First-principles data

Zr2CN [P4/mmm]
functional: PBE
formation energy: -1.39 eV per atom

Eu5NiSn3 [P63/mcm]
functional: PBE+U
formation energy: -0.43 eV per atom